Simulation summary

BiMnF8 (space group C2) | r2SCAN+U+rVV10 | maximum local magnetic moment: 3.13 μ_B | magnetization: 0.00 T | energy advantage of parallel spin alignment over the best alternative arrangement: -8 meV per magnetic atom
MnBO3 (space group P21/c) | r2SCAN+U | maximum local magnetic moment: 3.45 μ_B | magnetization: 1.02 T | energy advantage of parallel spin alignment over the best alternative arrangement: 10 meV per magnetic atom
YMoIBr5 (space group F222) | r2SCAN+rVV10 | maximum local magnetic moment: 2.16 μ_B | magnetization: 0.00 T | energy advantage of parallel spin alignment over the best alternative arrangement: -6 meV per magnetic atom
Mn15CrO24 (space group R-3) | r2SCAN+U | maximum local magnetic moment: 3.42 μ_B | magnetization: 1.74 T | energy advantage of parallel spin alignment over the best alternative arrangement: 6 meV per magnetic atom
monoclinic MnSb2S4 | DFT-r2SCAN | maximum local magnetic moment: 4.34 μ_B | magnetization: 0.00 T | energy advantage of parallel spin alignment over the best alternative arrangement: -12 meV per magnetic atom
perovskite SrOsO3 (space group Pnma) | DFT-r2SCAN | maximum local magnetic moment: 0.98 μ_B | magnetization: 0.38 T | spin polarization ratio at the Fermi energy (absolute value): 90 % | energy advantage of parallel spin alignment over the best alternative arrangement: 14 meV per magnetic atom
Mn3Ni8Al5 (space group Pm-3m) | DFT-r2SCAN | maximum local magnetic moment: 3.63 μ_B | magnetization: 0.86 T | spin polarization ratio at the Fermi energy (absolute value): 45 % | energy advantage of parallel spin alignment over the best alternative arrangement: 59 meV per magnetic atom
Ba2CrNpO6 (space group Fm-3m) | DFT-PBEsol | maximum local magnetic moment: 2.13 μ_B | magnetization: 0.00 T | spin polarization ratio at the Fermi energy (absolute value): 0.0 % | energy advantage of parallel spin alignment over the best alternative arrangement: -28 meV per magnetic atom
SmScSb (space group I4/mmm) | DFT-r2SCAN (remark: 4f moments left out; the magnetic order is undecided) | maximum local magnetic moment: 0.65 μ_B | magnetization: 0.21 T | spin polarization ratio at the Fermi energy (absolute value): 4 % | energy advantage of parallel spin alignment over the best alternative arrangement: -1 meV per magnetic atom
Fe2AlVO6 (space group P1) | r2SCAN+U | maximum local magnetic moment: 3.85 μ_B | magnetization: 0.00 T | energy advantage of parallel spin alignment over the best alternative arrangement: -31 meV per magnetic atom
NiFe2VO6 (space group Pc) | DFT-r2SCAN | maximum local magnetic moment: 3.71 μ_B | energy advantage of parallel spin alignment over the best alternative arrangement: -155.6 meV per magnetic atom
Rb2NaGdCl6 (space group Fm-3m) | r2SCAN+rVV10 (remark: the magnetic order is undecided) | maximum local magnetic moment: 6.94 μ_B | magnetization: 0.27 T | energy advantage of parallel spin alignment over the best alternative arrangement: 0.0 meV per magnetic atom
Ag3AlO4 (space group P-43n) | DFT-r2SCAN | maximum local magnetic moment: 0.30 μ_B | magnetization: 0.23 T | spin polarization ratio at the Fermi energy (absolute value): 78 % | energy advantage of parallel spin alignment over the best alternative arrangement: 6 meV per magnetic atom
CsOsF6 (space group F-43m) | DFT-r2SCAN | maximum local magnetic moment: 1.41 μ_B | magnetization: 0.18 T | energy advantage of parallel spin alignment over the best alternative arrangement: 0.0 meV per magnetic atom
MnFe5As3 (space group Amm2) | DFT-PBE | maximum local magnetic moment: 3.00 μ_B | magnetization: 1.06 T | spin polarization ratio at the Fermi energy (absolute value): 78 % | energy advantage of parallel spin alignment over the best alternative arrangement: 64 meV per magnetic atom
Li2MnVF6 (space group R3) | r2SCAN+U | maximum local magnetic moment: 4.23 μ_B | magnetization: 0.21 T | energy advantage of parallel spin alignment over the best alternative arrangement: -9 meV per magnetic atom
V2OF3 (space group Amm2) | r2SCAN+U | maximum local magnetic moment: 1.93 μ_B | magnetization: 0.83 T | energy advantage of parallel spin alignment over the best alternative arrangement: 3.4 meV per magnetic atom
CeNiPd8 (space group P4/m) | DFT-r2SCAN | maximum local magnetic moment: 1.12 μ_B | magnetization: 0.09 T | spin polarization ratio at the Fermi energy (absolute value): 47 %
RbLiMn2P2 (space group P4/nmm) | r2SCAN+rVV10 | maximum local magnetic moment: 3.72 μ_B | magnetization: 0.00 T | energy advantage of parallel spin alignment over the best alternative arrangement: -519 meV per magnetic atom
MnRhSn (space group P4/nmm) | DFT-r2SCAN | maximum local magnetic moment: 4.06 μ_B | magnetization: 0.92 T | spin polarization ratio at the Fermi energy (absolute value): 8 % | energy advantage of parallel spin alignment over the best alternative arrangement: 20 meV per magnetic atom
Zr2TiI6 (space group P21/m) | r2SCAN+rVV10 | maximum local magnetic moment: 1.51 μ_B | magnetization: 0.00 T | energy advantage of parallel spin alignment over the best alternative arrangement: -67 meV per magnetic atom
ScFeAs (space group Pnma) | DFT-r2SCAN | maximum local magnetic moment: 2.59 μ_B | magnetization: 0.50 T | spin polarization ratio at the Fermi energy (absolute value): 50 % | energy advantage of parallel spin alignment over the best alternative arrangement: 53 meV per magnetic atom
Th2Fe15Al2 (space group R-3m) | DFT-r2SCAN | maximum local magnetic moment: 2.77 μ_B | magnetization: 1.54 T | spin polarization ratio at the Fermi energy (absolute value): 50 % | energy advantage of parallel spin alignment over the best alternative arrangement: 179 meV per magnetic atom
EuCdSbH (space group P4/nmm) | DFT-r2SCAN (remark: the magnetic order is undecided) | maximum local magnetic moment: 6.70 μ_B | magnetization: 0.93 T | spin polarization ratio at the Fermi energy (absolute value): 76 % | energy advantage of parallel spin alignment over the best alternative arrangement: 3 meV per magnetic atom